At the HSE06 on r2SCAN+rVV10 geometries level, molybdenum-doped 2H-WSe₂ (P63/mmc) at a doping level of 6.7×10²⁰ atoms/cm³ (4.17% W-site substitution) (bulk layered structure, periodically repeated neutral impurities, r2SCAN+rVV10 lattice of the pure host, spin-orbit coupling not included) (remark: not checked against measurements) shows a host-band free-carrier density normalised to the dopant density of 0.00, a computed host bandgap before doping of 1.497 eV and a computed E_LUMO − E_HOMO of the doped cell over the sampled k-points of 1.489 eV.
According to TASK on r2SCAN geometries, 3C-SiC (space group F-43m) with 1.56% of the Si atoms replaced by Cd (7.6×10²⁰ cm⁻³) (neutral dopants arranged periodically, fixed undoped r2SCAN cell, without spin-orbit interaction) (remark: not checked against measurements; one dopant per cell can't show mixed charge states) has a host-band free-carrier density normalised to the dopant density of 0.00.
According to r2SCAN, rutile GeO₂ (P42/mnm) doped with Si on 6.25% of the Ge sites (2.2×10²¹ cm⁻³) (neutral dopants arranged periodically, fixed undoped r2SCAN cell, without spin-orbit interaction) (remark: not checked against measurements) has a host-band free-carrier density normalised to the dopant density of 0.00.
At the r2SCAN level, InAlP2 (P-4m2) with O on 3.12% of the P sites (6.8×10²⁰ cm⁻³) (ordered alloy, periodic array of neutral dopants, at the undoped r2SCAN lattice, no spin-orbit coupling) (remark: not checked against measurements; one dopant per cell can't show mixed charge states) shows a host-band free-carrier density normalised to the dopant density of 0.00.
According to r2SCAN, hexagonal SiC (4H, P6₃mc) with 1.3×10²¹ Zn atoms/cm³ occupying 2.78% of the C positions (periodic supercell, dopant charge state q = 0, h site next to 4 Si, undoped r2SCAN cell parameters, site point group 3m, SOC not included) (remark: not checked against measurements; another form is close in energy, and other methods may prefer it; one dopant per cell can't show mixed charge states) has a host-band free-carrier density normalised to the dopant density of 0.00.
At the TASK on r2SCAN geometries level, titanium-doped 4H-SiC (P6_3mc) with [Ti_C] = 7.6×10²⁰ cm⁻³ (1.56% of that sublattice) (periodic neutral impurity centers of C_1h symmetry, pseudo-cubic site with a first shell of 4 Si, pristine r2SCAN lattice vectors, non-SOC calculation) (remark: not checked against measurements) shows a host-band free-carrier density normalised to the dopant density of 0.00.
At the HSE06 on r2SCAN geometries level, SiGe (F-43m) with Pb on 1.56% of the Ge sites (3.7×10²⁰ cm⁻³) (ordered alloy, periodic array of neutral dopants, at the undoped r2SCAN lattice, no spin-orbit coupling) (remark: not checked against measurements) shows a host-band free-carrier density normalised to the dopant density of 0.00, a computed host bandgap before doping of 1.092 eV and a computed E_LUMO − E_HOMO of the doped cell over the sampled k-points of 1.064 eV.
At the HSE06 on r2SCAN geometries level, Sn_Zn-doped MgZnO₂ (Pmc21) at 6.25% site fraction, 1.3×10²¹ Sn/cm³ (ordered alloy, neutral dopants in a periodic supercell, undoped r2SCAN lattice parameters, without SOC) (remark: not checked against measurements; one dopant per cell can't show mixed charge states) shows a host-band free-carrier density normalised to the dopant density of 0.00.
At the r2SCAN level, 3C-SiC (F-43m) with Zn on 1.56% of the Si sites (7.6×10²⁰ cm⁻³) (periodic array of neutral dopants, at the undoped r2SCAN lattice, no spin-orbit coupling) (remark: not checked against measurements; one dopant per cell can't show mixed charge states) shows a host-band free-carrier density normalised to the dopant density of 0.00.
At the TASK on r2SCAN geometries level, MgZnO2 (Pmc21) with W on 6.25% of the Mg sites (1.3×10²¹ cm⁻³) (ordered alloy, periodic array of neutral dopants, at the undoped r2SCAN lattice, site symmetry m, no spin-orbit coupling) (remark: not checked against measurements; another form is close in energy, and other methods may prefer it; one dopant per cell can't show mixed charge states) shows a host-band free-carrier density normalised to the dopant density of 0.00.
At the TASK on r2SCAN geometries level, Cl-doped InP (F-43m, 6.1×10²⁰ cm⁻³, 3.12% of P sites substituted) (periodic array of neutral dopants, at the undoped r2SCAN+rVV10 lattice, site symmetry m, no spin-orbit coupling) (remark: not checked against measurements; the host is distorted throughout the cell; one dopant per cell can't show mixed charge states) shows a host-band free-carrier density normalised to the dopant density of 0.00.
According to LAK on r2SCAN+rVV10 geometries, iron-doped 2H-WS₂ (P63/mmc) at a doping level of 7.7×10²⁰ atoms/cm³ (4.17% W-site substitution) (bulk layered crystal, charge-neutral dopants in a periodic supercell, lattice of the undoped host from r2SCAN+rVV10, local symmetry -6m2, spin-orbit omitted) (remark: not checked against measurements; another form is close in energy, and other methods may prefer it; one dopant per cell can't show mixed charge states) has a host-band free-carrier density normalised to the dopant density of 0.00.